First-principles data

compound	space group	system	theory	result
MgGeAs2	I-42d	Co substituting for Mg, 1 in 8	HSE06	unit-cell parameter a 5.925 angstrom; c lattice constant 11.13 angstrom; average distance from the dopant site to its 4 nearest neighbors 2.497 angstrom; relative change in mean atomic volume -1.161 %
Cu2InGaS4	I-42m	Ag substituting for Cu, 1 in 8	r²SCAN	unit-cell parameter a 5.450 angstrom; c lattice constant 10.88 angstrom; average distance from the dopant site to its 4 nearest neighbors 2.493 angstrom; relative change in mean atomic volume 1.832 %
GaTaO₄	No. 65	F on the O site (next to 1 Ga and 2 Ta), 1 of 16 replaced	HSE06	unit-cell parameter a 6.450 angstrom; cell length b 6.793 angstrom; c lattice constant 3.016 angstrom; average distance from the dopant site to its 3 nearest neighbors 2.207 angstrom; relative change in mean atomic volume 1.177 %
Ga7P2As3Sb2	R3m	-	r²SCAN	unit-cell parameter a 4.060 angstrom; c lattice constant 69.72 angstrom
Fe2CoGa	P4/mmm	Si substituting for Ga, 1 in 8	PBEsol	unit-cell parameter a 3.514 angstrom; c lattice constant 3.693 angstrom; average distance from the dopant site to its 12 nearest neighbors 2.500 angstrom; relative change in mean atomic volume -0.897 %
RbLi₂BiCl₆	No. 148	Pb on the Bi site, 1 of 4 replaced	HSE06	unit-cell parameter a 6.663 angstrom; c lattice constant 23.76 angstrom; average distance from the dopant site to its 6 nearest neighbors 2.701 angstrom; relative change in mean atomic volume -0.171 %
MgZnSSe	No. 8	P on the Se site (next to 4 Zn), doped with 11.1% phosphorus	r²SCAN	unit-cell parameter a 14.81 angstrom; cell length b 3.978 angstrom; c lattice constant 9.555 angstrom; average distance from the dopant site to its 4 nearest neighbors 2.352 angstrom; relative change in mean atomic volume -0.673 %
Li₃YAs₂	No. 164	-	HSE06	unit-cell parameter a 4.214 angstrom; c lattice constant 6.764 angstrom; crystal density 4.144 g/cm³; nearest-neighbor distance averaged over all atoms 2.618 angstrom; shortest interatomic distance 2.529 angstrom